Simulation summary

| crystal | symmetry | theory | remark | result |
|---|---|---|---|---|
| SP2O6F2 | P-3 | DFT-LDA | - | directionally averaged hole effective mass (harmonic mean) 3.908 m_e |
| orthorhombic InLiMgO₃ | Imm2 | r2SCAN+rVV10 | doubtful | directionally averaged hole effective mass (harmonic mean) 1.159 m_e |
| orthorhombic CaCdO₂ | Pnma | DFT (PBEsol) | - | directionally averaged hole effective mass (harmonic mean) 1.419 m_e |
| PtHgS2 | P3m1 | DFT (PBEsol) | - | directionally averaged hole effective mass (harmonic mean) 0.529 m_e; elastic stiffness c11 107.2 GPa; elastic stiffness c12 37.42 GPa; elastic stiffness c13 12.39 GPa; elastic stiffness c33 23.52 GPa; elastic stiffness c44 -1.49 GPa |
| monoclinic ordered Mg₀.₅Cd₀.₂₅Zn₀.₂₅Se₀.₅S₀.₅ | C2 | TASK | - | directionally averaged hole effective mass (harmonic mean) 0.583 m_e |
| orthorhombic ordered In₀.₂Ga₀.₈Sb₀.₆P₀.₄ | Imm2 | r2SCAN meta-GGA | doubtful: the gap is so narrow that the bands may be inverted | directionally averaged hole effective mass (harmonic mean) 0.080 m_e |
| monoclinic Ca₂LaNbO₆ | C2/m | AM05 | - | directionally averaged hole effective mass (harmonic mean) 2.113 m_e |
| rhombohedral AgF₂Na | R3̄m | r2SCAN meta-GGA | doubtful | directionally averaged hole effective mass (harmonic mean) 1.455 m_e |
| monoclinic PbSSeSn | Cm | DFT (PBEsol) | - | directionally averaged hole effective mass (harmonic mean) 0.188 m_e; G_VRH 18.53 GPa; Young's modulus (Voigt–Reuss–Hill average) 47.27 GPa; VRH Poisson's ratio 0.275; longitudinal sound speed in the polycrystalline material 2.903 km s⁻¹ |
| orthorhombic GePt₃Si₂Ti₃ | Imm2 | GLLB-SC | - | directionally averaged hole effective mass (harmonic mean) 0.693 m_e |
| monoclinic BrClH₄O₂Sr | Cm | HSE06 hybrid DFT | doubtful: it relaxed to a cell whose proportions differ from the given one's by over 8% | directionally averaged hole effective mass (harmonic mean) 2.700 m_e; ΔH_mix relative to SrH₄O₂Br₂ (C2/m) and SrH₄O₂Cl₂ (C2/m) 1.500 meV atom⁻¹ |
| monoclinic ordered In₀.₅Ga₀.₅Te₀.₂₅Se₀.₅S₀.₂₅ | Cm | HSE06+D3(BJ) | - | directionally averaged hole effective mass (harmonic mean) 0.312 m_e; G_VRH 19.95 GPa; Young's modulus (Voigt–Reuss–Hill average) 49.59 GPa; largest normal-mode wavenumber at the simulation cell's Brillouin-zone center 299.1 cm-1; ΔH_mix relative to In₄TeSe₂S (Cm) and Ga₄TeSe₂S (Cm) 12.18 meV atom⁻¹; VRH Poisson's ratio 0.243 |
| cubic F₂H₈NP | F4̄3m | r2SCAN meta-GGA | - | directionally averaged hole effective mass (harmonic mean) 2.672 m_e; largest normal-mode wavenumber at the simulation cell's Brillouin-zone center 3216 cm-1 |
| NaLi2Ag3C6 | R32 | r2SCAN meta-GGA | - | directionally averaged hole effective mass (harmonic mean) 1.387 m_e; largest normal-mode wavenumber at the simulation cell's Brillouin-zone center 2013 cm-1; ΔH_mix relative to LiAgC₂ (P6̄m2) and NaAgC₂ (P6̄m2) 1.991 meV atom⁻¹ |
| tetragonal Ga₂InLuN₄ | I4̄ | mBEEF | - | directionally averaged hole effective mass (harmonic mean) 1.678 m_e |
| hexagonal S₂SnZn | P6₃mc | SCAN+rVV10 | - | directionally averaged hole effective mass (harmonic mean) 0.500 m_e |
| monoclinic BiLi₂Te₄Y | P2/m | rMS-RPBEl | - | directionally averaged hole effective mass (harmonic mean) 0.285 m_e |
| tetragonal BaHLiO | P4/nmm | r2SCAN+D4 | doubtful | directionally averaged hole effective mass (harmonic mean) 0.991 m_e |
| RbZnSb | P-6m2 | r2SCAN meta-GGA | - | directionally averaged hole effective mass (harmonic mean) 0.140 m_e |
| rhombohedral Mg₂Pb₃S₃Se₂ | R3̄m | optB88-vdW | - | directionally averaged hole effective mass (harmonic mean) 0.252 m_e |
| Ge2Bi2S2Te3 | R3m | rev-vdW-DF2 | - | directionally averaged hole effective mass (harmonic mean) 0.881 m_e |
| monoclinic OS₃Sr₄ | C2/m | r2SCAN+rVV10 | - | directionally averaged hole effective mass (harmonic mean) 0.559 m_e |
| tetragonal BiMg₂Rb₂Sb | P4mm | HSE06 hybrid DFT | doubtful | directionally averaged hole effective mass (harmonic mean) 0.470 m_e |
| monoclinic AgNaS₂Se₂Tl₂ | C2 | TASK | - | directionally averaged hole effective mass (harmonic mean) 0.500 m_e |
| cubic Ba₂GaO₆Sb | Fm3̄m | DFT-LDA | doubtful | directionally averaged hole effective mass (harmonic mean) 0.984 m_e |
| MgCdZn2Te3S | Cm | DFT-LDA | - | directionally averaged hole effective mass (harmonic mean) 0.225 m_e; ΔH_mix relative to MgCdZn₂S₄ (P4̄2m) and MgCdZn₂Te₄ (P4̄2m) 35.48 meV atom⁻¹ |
| rhombohedral B₂CdO₆Ti | R3̄ | GAM | - | directionally averaged hole effective mass (harmonic mean) 1.209 m_e |
| Ca4MgTe2S3 | Imm2 | r2SCAN meta-GGA | - | directionally averaged hole effective mass (harmonic mean) 0.429 m_e; largest normal-mode wavenumber at the simulation cell's Brillouin-zone center 311.8 cm-1 |
| rhombohedral AsInSZn | R3m | TASK | - | directionally averaged hole effective mass (harmonic mean) 0.218 m_e |
| tetragonal ordered In₀.₂₅Ga₀.₅Al₀.₂₅Sb | P4̄2m | v2-sregTM | - | directionally averaged hole effective mass (harmonic mean) 0.089 m_e |
| tetragonal ordered Na₀.₇₅Li₀.₂₅Cl₀.₇₅Br₀.₂₅ | P4/mmm | LDA (VWN) | - | directionally averaged hole effective mass (harmonic mean) 1.149 m_e |
| Mg3GeSe4 | I-42m | DFT-LDA | - | directionally averaged hole effective mass (harmonic mean) 0.740 m_e |